Simulation summary

| Formula | Symmetry | experimental value | Theory | Remark | Heat of formation [eV per atom] |
|---|---|---|---|---|---|
| GeSiP2Cl2 | Pmm2 | - | r2SCAN+D3(BJ) | - | -0.05 |
| ThSn | Pm-3m | - | PBEsol+SOC | - | -0.46 |
| InAg | Pm-3m, #221 | - | PBE+D3 | - | 0.02 |
| η-AuSn4 | Ccce | AuSn4 (η, PtSn4 type, Aea2): formation enthalpy = -39.5 kJ/mol | PET-MAD-S 1.6 (machine-learned potential) | - | 0.03 |
| ordered CdS0.25Se0.25Te0.5 | Pmm2, #25 | - | DFT (PBE) | - | -0.37 |
| Sn2Ga2Sr | Imm2, #44 | - | DFT-LDA | doubtful: it includes the strain energy of another functional's geometry | -0.30 |
| ordered Ti0.5Zr0.5Ge0.5Si1.5 | C222, #21 | - | DFT (PBEsol) | - | -0.61 |
| GaCr3P | Pm-3m, #221 | - | SCAN | doubtful | 0.43 |
| NiIrFe2 | P4/mmm, #123 | - | r2SCAN meta-GGA | doubtful: it includes the strain energy of another functional's geometry | -0.07 |
| Sn2PdCu3Ag2 | Pm, #6 | - | DFT-LDA | - | -0.09 |
| SnMgS2 | P4/mmm | - | rVV10 | - | -0.96 |
| VGe2Sb | R3m, #160 | - | r2SCAN+rVV10 | doubtful: it includes the strain energy of another functional's geometry | 0.23 |
| Nb2ScLaO8 | I-4, #82 | - | RPBE | doubtful: it includes the strain energy of another functional's geometry | -2.91 |
| Zr2LuKO6 | Pmm2, #25 | - | revPBE | doubtful: it includes the strain energy of another functional's geometry | -2.96 |
| Ti2LaKO6 | Pmm2, #25 | - | DFT (PBE) | - | -3.25 |
| PbCdSe2 | R-3m | - | DFT (PBE) | - | -0.52 |
| ordered Hf0.5Zr0.25Ti0.25O2 | Pmm2, #25 | - | DFT-LDA | - | -3.78 |
| cubic RuSrO3 | - | - | SevenNet-0 (machine-learned potential) | not the ground state | -1.77 |
| NdYCr6 | R3m | - | DFT (PBE) | - | 0.39 |
| PdSi | P213, #198 | PdSi (Pnma): formation enthalpy = -57.7 kJ/mol (298 K) | DFT (PBE) | - | -0.36 |
| Ge2ZnO3 | P4mm, #99 | - | rev-vdW-DF2 | - | -1.16 |
| NiPdCo | P-3m1, #164 | - | MACE-MPA-0 (machine-learned potential) | - | 0.10 |
| Al4C2Ge | R3m, #160 | - | PET-OMat-S (machine-learned potential) | - | 0.11 |
| AgMo | Pmma, #51 | - | TPSS | doubtful: it includes the strain energy of another functional's geometry | 0.51 |
| CrMo2N3 | P-3m1 | - | DFT-LDA | - | -1.07 |
| ZnSiN2 | P-6m2, #187 | - | PBE+D3(BJ) | - | 0.35 |
| rutile HfO2 | - | HfO2 (phase not stated): formation enthalpy = -1113 kJ/mol (298 K) | DFT (PBE) | doubtful: it includes the strain energy of another functional's geometry | -3.42 |
| ordered TiVSi1.5Ge0.5 | Pm, #6 | - | DFT (PBEsol) | doubtful: it includes the strain energy of another functional's geometry | -0.57 |
| AsTaO4 | Cmcm, #63 | - | DFT (PBE) | - | -2.05 |
| TaTiLi2 | Pmm2, #25 | - | DFT (PBEsol) | - | 0.34 |
| InCuO2 | P4mm, #99 | - | PBE+D3(BJ) | - | -0.74 |
| Zn3SSe2 | P3m1 | - | DFT (PBE) | - | -0.52 |